Simulation summary

crystal; symmetry; case; method; remark; result
Pb3Sn2SSe4; R3m, rhombohedral; -4.5% biaxial strain in (0001), no Poisson relaxation; GAM; -; "strain energy 55.35 meV per atom; average in-plane stress (tensile positive) -4.969 GPa"
Ba3ScFe2O9; P-3m1, trigonal; -; PBEsol+DMFT; -; "largest persistent d-electron local moment in the paramagnet 3.427 μ_B; maximum short-time (τ = 0) d-shell moment 3.632 μ_B"
LaAg2Ga2; I4/mmm; -; PET-MAD-S 1.6 (machine-learned potential); without LO-TO splitting; highest Γ-point phonon frequency 210 cm-1
MoNiAg2Al6; Amm2; -; PET-OMat-S (machine-learned potential); -; E_f -0.11 eV atom⁻¹
Fe3CoPtNi7; Pmmm, orthorhombic; -; r2SCAN meta-GGA; -; "cell length a 3.544 Å; b lattice parameter 3.610 Å; c-axis length 10.65 Å; D_calc 10.14 g/cm^3; average distance from each atom to its closest neighbor 2.481 Å"
C8H7NS2; P2_1, monoclinic; -; HSE06+D3; -; "D_calc 1.446 g/cm^3; average distance from each atom to its closest neighbor 1.173 Å; cell length a 3.970 Å; b lattice parameter 7.249 Å; c-axis length 14.54 Å; angle β between the conventional lattice vectors a and c 96.08 °"
CaRh2O6; P-31m, trigonal; fixed SrRh2O6 cell; SCAN; -; magnetic moment 0.44 μ_B/atom
Pt3In; I4/mmm, tetragonal; +0.8% uniaxial strain parallel to [110]; WC; -; "density of states within about 0.2 eV of the Fermi energy 0.902 states/eV per atom; Fermi velocity averaged over the Fermi surface 3.302 10⁵ m/s"
AuZn2; Immm, orthorhombic; -; PBEsol+D3+SOC; -; "density of states within about 0.2 eV of the Fermi energy 0.260 states/eV per atom; Fermi velocity averaged over the Fermi surface 11.42 10⁵ m/s"
Pb3Fe2O4Cl2; I4/mmm, tetragonal; -; HSE06 hybrid DFT; -; calculated band gap Eg 0.00 eV
Sb2Ga2PAs3; F-43m; -; PET-OMAD-S (machine-learned potential); -; frequency of the lowest Γ-point optical mode (negative values denote imaginary frequencies) -56.93 cm-1
FrLiHgS2; I-4m2, tetragonal; -; HSE06+BSE; -; median optical transition energy E_med 5.695 eV
BaAgBr6; R-3m; -; PBEsol+D3(BJ); -; density of states within about 0.2 eV of the Fermi energy 0.445 states/eV per atom
Cu6Sn; R-3m, rhombohedral; -; r2SCAN+SOC; -; volume 13.0 Å^3/atom
Sr2CaNAs; P4/mmm, tetragonal; -; r2SCAN meta-GGA; -; volume 24.8 Å^3/atom
C3H9ISn; P21/m; -; HSE12; -; calculated band gap Eg 4.98 eV
Li2TlGaSe4; I-42m, tetragonal; -; DFT (PBEsol); -; calculated band gap Eg 0.70 eV
Ga5P3As2; C2; -; DFT-LDA; doubtful: it includes the strain energy of another functional's geometry; E_f -0.36 eV atom⁻¹
RbClF; I4/mmm; -; DFT (PBEsol); -; volume 24.3 Å^3/atom
Mn2Fe2PtNi3; I4mm, tetragonal; -; DFT (PBEsol); -; "cell length a 3.549 Å; c-axis length 14.42 Å; D_calc 10.84 g/cm^3; average distance from each atom to its closest neighbor 2.487 Å"
InCuFe2S4; I-42m; +1.5% biaxial strain in the (001) plane; SevenNet-0 (machine-learned potential); -; "strain energy 1.516 meV per atom; average in-plane stress (tensile positive) 0.779 GPa"
MgPd2Zn; Fm-3m, cubic; -; rMS-RPBEl; -; E_f -0.64 eV atom⁻¹
Fr2PtF5; P4/mmm, tetragonal; -; mTASK; doubtful: the k-mesh, or the interpolation on it, may be too coarse; "reflectivity at 589 nm 57.98 %; RI at 589 nm 0.153; imaginary part of the refractive index at 589 nm 0.358"
potassium magnesium chloride (KMgCl3); Pm-3m, cubic; -; HSE06 hybrid DFT; -; "calculated Eg (direct) 6.212 eV; Hill shear modulus 19.66 GPa; Young's modulus (Voigt–Reuss–Hill average) 49.42 GPa; elastic stiffness coefficient c11 61.72 GPa; elastic stiffness coefficient c12 20.01 GPa; elastic stiffness coefficient c44 18.90 GPa"